{"compound": "FeGaAl", "space_group": "I4mm", "system": "double counting: fixed, bands: r2scan, kelvin: 600, wavelength: 5000", "method": "r²SCAN+DMFT at 600 K with a fixed double counting", "paramagnetic gap from the DMFT optics calculation [eV]": 0.0, "reflectivity at 5000 nm (DMFT) [%]": 51, "solar-weighted absorptance of a smooth, flat surface from dynamical mean-field theory [%]": 47.1}
{"compound": "TiFe7", "space_group": "Im-3m", "system": "j: 1.0, double counting: fixed, bands: r2scan, kelvin: 600, wavelength: 5000", "method": "r²SCAN+DMFT at 600 K with J = 1 eV and a fixed double counting", "paramagnetic gap from the DMFT optics calculation [eV]": 0.0, "reflectivity at 5000 nm (DMFT) [%]": 85, "optical absorption coefficient α at λ = 5000 nm (DMFT) [per μm]": 31.5, "DMFT optical spectral weight below 0.5 eV relative to band theory [%]": 59, "DMFT solar absorptance of a flat metal surface [%]": 31.4, "T_vis of a 10 nm metal film from DMFT [%]": 16}
{"compound": "ScTi4N4", "space_group": "I4/m", "system": "double counting: following, bands: r2scan, kelvin: 600, wavelength: 5000", "method": "r²SCAN+DMFT at 600 K with no U on the anions", "paramagnetic gap from the DMFT optics calculation [eV]": 0.0, "reflectivity at 5000 nm (DMFT) [%]": 88, "optical absorption coefficient α at λ = 5000 nm (DMFT) [per μm]": 33.6, "DMFT optical spectral weight below 0.5 eV relative to band theory [%]": 96, "solar-weighted absorptance of a smooth, flat surface from dynamical mean-field theory [%]": 37.9, "T_vis of a 10 nm metal film from DMFT [%]": 34}
{"compound": "B2 FeCo", "space_group": "Pm-3m", "system": "j: 1.1, double counting: fixed, bands: r2scan, kelvin: 600, wavelength: 5000", "method": "r²SCAN+DMFT at 600 K with J = 1.1 eV and a fixed double counting", "paramagnetic gap from the DMFT optics calculation [eV]": 0.0, "reflectivity at 5000 nm (DMFT) [%]": 83, "optical absorption coefficient α at λ = 5000 nm (DMFT) [per μm]": 27.5, "DMFT optical spectral weight below 0.5 eV relative to band theory [%]": 41, "DMFT solar absorptance of a flat metal surface [%]": 29, "T_vis of a 10 nm metal film from DMFT [%]": 20, "observed": "FeCo (phase not stated): band gap 0 eV (metallic, no gap)"}
{"compound": "inverse spinel NiFe2O4", "space_group": "Imma", "system": "u: 5.0, double counting: following, bands: pbesol, kelvin: 600, wavelength: 633", "method": "PBEsol+DMFT at 600 K with U = 5 eV and no U on the anions", "paramagnetic gap from the DMFT optics calculation [eV]": 1.6, "reflectivity at 633 nm (DMFT) [%]": 17, "optical absorption coefficient α at λ = 633 nm (DMFT) [per μm]": 2.3, "optical absorption edge of the insulator at α = 5 μm⁻¹ from dynamical mean-field theory [eV]": 2.2, "fraction of incident solar energy absorbed by the 200 nm insulating layer in DMFT [%]": 35}
{"compound": "YCoCu", "space_group": "Imma", "system": "double counting: fixed, bands: r2scan, kelvin: 600, wavelength: 5000", "method": "r²SCAN+DMFT at 600 K with a fixed double counting", "paramagnetic gap from the DMFT optics calculation [eV]": 0.0, "reflectivity at 5000 nm (DMFT) [%]": 85, "optical absorption coefficient α at λ = 5000 nm (DMFT) [per μm]": 29.4, "DMFT optical spectral weight below 0.5 eV relative to band theory [%]": 98, "solar-weighted absorptance of a smooth, flat surface from dynamical mean-field theory [%]": 35.9, "T_vis of a 10 nm metal film from DMFT [%]": 21}
{"compound": "Ba2VO4", "space_group": "P21/c", "system": "u: 8.0, double counting: following, bands: r2scan, kelvin: 600, wavelength: 633", "method": "r²SCAN+DMFT at 600 K with U = 8 eV and no U on the anions", "remark": "as a metal, which may be false", "paramagnetic gap from the DMFT optics calculation [eV]": 0.0, "reflectivity at 633 nm (DMFT) [%]": 12, "optical absorption coefficient α at λ = 633 nm (DMFT) [per μm]": 3.7, "DMFT optical spectral weight below 0.5 eV relative to band theory [%]": 6, "DMFT solar absorptance of a flat metal surface [%]": 87, "T_vis of a 10 nm metal film from DMFT [%]": 91}
{"compound": "Ti4CN3", "space_group": "Cmmm", "system": "double counting: following, bands: r2scan, kelvin: 600, wavelength: 5000", "method": "r²SCAN+DMFT at 600 K with no U on the anions", "paramagnetic gap from the DMFT optics calculation [eV]": 0.0, "reflectivity at 5000 nm (DMFT) [%]": 96, "optical absorption coefficient α at λ = 5000 nm (DMFT) [per μm]": 59.4, "DMFT optical spectral weight below 0.5 eV relative to band theory [%]": 93, "solar-weighted absorptance of a smooth, flat surface from dynamical mean-field theory [%]": 38.3, "T_vis of a 10 nm metal film from DMFT [%]": 65}
{"compound": "MnCo3Ge2", "space_group": "P-3m1", "system": "double counting: fixed, bands: r2scan, kelvin: 600, wavelength: 5000", "method": "r²SCAN+DMFT at 600 K with a fixed double counting", "paramagnetic gap from the DMFT optics calculation [eV]": 0.0, "reflectivity at 5000 nm (DMFT) [%]": 82, "optical absorption coefficient α at λ = 5000 nm (DMFT) [per μm]": 24.0, "DMFT optical spectral weight below 0.5 eV relative to band theory [%]": 69, "solar-weighted absorptance of a smooth, flat surface from dynamical mean-field theory [%]": 43.8, "T_vis of a 10 nm metal film from DMFT [%]": 25}
{"compound": "murdochite-type Ni6MnO8", "space_group": "Fm-3m", "system": "u: 5.0, double counting: following, bands: r2scan, kelvin: 600, wavelength: 633", "method": "r²SCAN+DMFT at 600 K with U = 5 eV and no U on the anions", "paramagnetic gap from the DMFT optics calculation [eV]": 1.7, "reflectivity at 633 nm (DMFT) [%]": 24, "optical absorption coefficient α at λ = 633 nm (DMFT) [per μm]": 4.9, "optical absorption edge of the insulator at α = 5 μm⁻¹ from dynamical mean-field theory [eV]": 2.0, "fraction of incident solar energy absorbed by the 200 nm insulating layer in DMFT [%]": 40}
{"compound": "Fe3GaSi2", "space_group": "P-3m1", "system": "double counting: fixed, bands: r2scan, kelvin: 600, wavelength: 5000", "method": "r²SCAN+DMFT at 600 K with a fixed double counting", "paramagnetic gap from the DMFT optics calculation [eV]": 0.0, "reflectivity at 5000 nm (DMFT) [%]": 95, "optical absorption coefficient α at λ = 5000 nm (DMFT) [per μm]": 40.6, "DMFT optical spectral weight below 0.5 eV relative to band theory [%]": 82, "solar-weighted absorptance of a smooth, flat surface from dynamical mean-field theory [%]": 49.3, "T_vis of a 10 nm metal film from DMFT [%]": 26}
{"compound": "ZrMn6GaSn5", "space_group": "P-6m2", "system": "j: 0.55, double counting: fixed, bands: r2scan, kelvin: 600, wavelength: 5000", "method": "r²SCAN+DMFT at 600 K with J = 0.55 eV and a fixed double counting", "paramagnetic gap from the DMFT optics calculation [eV]": 0.0, "reflectivity at 5000 nm (DMFT) [%]": 79, "optical absorption coefficient α at λ = 5000 nm (DMFT) [per μm]": 21.7, "DMFT optical spectral weight below 0.5 eV relative to band theory [%]": 66, "DMFT solar absorptance of a flat metal surface [%]": 45, "T_vis of a 10 nm metal film from DMFT [%]": 20}
{"compound": "Mn3Co4Ge", "space_group": "I4/mmm", "system": "double counting: fixed, bands: r2scan, kelvin: 600, wavelength: 5000", "method": "r²SCAN+DMFT at 600 K with a fixed double counting", "paramagnetic gap from the DMFT optics calculation [eV]": 0.0, "reflectivity at 5000 nm (DMFT) [%]": 85, "optical absorption coefficient α at λ = 5000 nm (DMFT) [per μm]": 31.4, "DMFT optical spectral weight below 0.5 eV relative to band theory [%]": 70, "solar-weighted absorptance of a smooth, flat surface from dynamical mean-field theory [%]": 33, "T_vis of a 10 nm metal film from DMFT [%]": 20}
{"compound": "CaNbN2", "space_group": "R-3m", "system": "double counting: following, bands: r2scan, kelvin: 600, wavelength: 633", "method": "r²SCAN+DMFT at 600 K with a U on the anions", "paramagnetic gap from the DMFT optics calculation [eV]": 0.0, "reflectivity at 633 nm (DMFT) [%]": 23, "optical absorption coefficient α at λ = 633 nm (DMFT) [per μm]": 13.8, "DMFT optical spectral weight below 0.5 eV relative to band theory [%]": 92, "DMFT solar absorptance of a flat metal surface [%]": 57, "T_vis of a 10 nm metal film from DMFT [%]": 79.5}
{"compound": "Y3Co4", "space_group": "C2/m", "system": "double counting: fixed, bands: r2scan, kelvin: 600, wavelength: 5000", "method": "r²SCAN+DMFT at 600 K with a fixed double counting", "paramagnetic gap from the DMFT optics calculation [eV]": 0.0, "reflectivity at 5000 nm (DMFT) [%]": 79, "optical absorption coefficient α at λ = 5000 nm (DMFT) [per μm]": 21.9, "DMFT optical spectral weight below 0.5 eV relative to band theory [%]": 103, "solar-weighted absorptance of a smooth, flat surface from dynamical mean-field theory [%]": 40.3, "T_vis of a 10 nm metal film from DMFT [%]": 22}
{"compound": "Zr2Fe3Si", "space_group": "P63/mmc", "system": "j: 1.1, double counting: fixed, bands: r2scan, kelvin: 600, wavelength: 5000", "method": "r²SCAN+DMFT at 600 K with J = 1.1 eV and a fixed double counting", "paramagnetic gap from the DMFT optics calculation [eV]": 0.0, "reflectivity at 5000 nm (DMFT) [%]": 83, "optical absorption coefficient α at λ = 5000 nm (DMFT) [per μm]": 26.8, "DMFT optical spectral weight below 0.5 eV relative to band theory [%]": 82, "DMFT solar absorptance of a flat metal surface [%]": 36.5, "T_vis of a 10 nm metal film from DMFT [%]": 17}